DFT results

Bi2ScO4I (P4/mmm)
functional: r2SCAN meta-GGA
theoretical band gap: 1.92 eV

SrCdAsH (P6_3mc)
functional: r2SCAN shifted to the HSE06 gap
theoretical onset above band gap: 0.03 eV
onset of direct absorption at 10 per μm: 2.90 eV
direct absorption at 589 nm: 4.4 per μm
efficiency of an ideal solar cell 0.5 μm thick by direct absorption: 25.2 %

K3Ta(O2)4 (potassium tetraperoxotantalate) (I-42m)
functional: r2SCAN meta-GGA
energy above hull: 122 meV/atom
cohesive energy: 4.34 eV/atom
density: 3.93 g/cm³
formation energy with spin-orbit coupling: -1.571 eV/atom

Eu(IO3)2 (C2/c)
functional: HSE06 hybrid DFT
theoretical least direct gap: 0.95 eV

Sr2Pd4Ge3Si (P-4m2)
functional: r2SCAN meta-GGA
theoretical band gap: 0.00 eV

Tl2MnSiSe4 (I-42m)
functional: r2SCAN+rVV10
nearest neighbours (Si–Se): 2.30 Å
nearest neighbours (Mn–Se): 2.56 Å
nearest neighbours (Tl–Tl): 3.24 Å

CaAl2SiO6 (C2/c)
functional: r2SCAN meta-GGA
elastic constant (C11): 103 GPa
elastic constant (C12): 60.2 GPa
elastic constant (C13): 33.9 GPa
elastic constant (C22): 68.6 GPa
elastic constant (C23): 22.9 GPa
elastic constant (C33): 182 GPa

MnFe14Ir (Cmmm)
functional: r2SCAN meta-GGA
states at the Fermi level per eV per atom of its element (Mn 3d): 0.53
states at the Fermi level per eV per atom of its element (Fe 3d): 0.52
states at the Fermi level per eV per atom of its element (Ir 5d): 0.28